gaseous Fe(acac)3, name: tris(acetylacetonato)iron | ωB97X-D3(BJ) | minimum center–ligand bond length r(Fe–O): 2.003 Å | maximum Fe–O distance (central atom to ligand): 2.037 Å | minimum O-Fe-O angle: 87 deg | widest angle at iron between two Fe–O bonds: 178 deg